DFT results

Compound & Symmetry & System & Theory & Remark & Energy of substitution [eV] \\
\hline
Al$_{5}$CoSc & No. 123 & Mn on the Co site ($\mathrm{Mn_{Co}}$), on 1 of 4 sublattice sites & DFT (LDA) & doubtful: it includes the strain energy of another functional's geometry & 1.31 \\
Ir$_{2}$La$_{2}$Ni & No. 12 & Ag on the Ir site ($\mathrm{Ag_{Ir}}$), on 1 of 12 sublattice sites & BEEF-vdW & doubtful: it includes the strain energy of another functional's geometry & 1.14 \\
wurtzite CdSe & No. 186 & C on the Se site ($\mathrm{C_{Se}}$), on 1 of 18 sublattice sites & MACE-MPA-0+D3(BJ) (machine-learned potential) & - & 5.53 \\
In2Ga5P6As & P1 & Al substituting for In (next to 2 As and 2 P), 1 in 4 & DFT-r2SCAN & - & -0.80 \\